1. near-interface V_Si at SiO₂/4H-SiC(1-100), 4-fold C-coordinated site in 4H-SiC, 5.6 Å away from interface 2: HSE06 (remark: one site in one model; this method missed its lab check) -1/-2 CTL referenced to the 4H-SiC VBM 2.48 eV, -1/-2 ionization level below the CBM of 4H-SiC 0.65 eV, ε(-1/-2) − E_VBM, a-SiO₂ 4.97 eV, trap level (-1/-2) below EC of a-SiO₂ 2.50 eV, -2/-3 CTL referenced to the 4H-SiC VBM 2.84 eV, -2/-3 ionization level below the CBM of 4H-SiC 0.29 eV
2. C_i near the Al₂O₃/4H-SiC(0001) interface, 4.4 Å from the C-face 4H-SiC (000-1) interface (interface 2) into the amorphous Al₂O₃, (1 Al + 2 O) bonded at q = +2, (3 Al + 1 O) bonded at q = -2: HISS (remark: one site in one model; includes a wider rearrangement of the stack; the defect moves or rebonds away from this site; the same calculation in HSE06 missed its lab check) -1/-2 CTL referenced to the 4H-SiC VBM 2.84 eV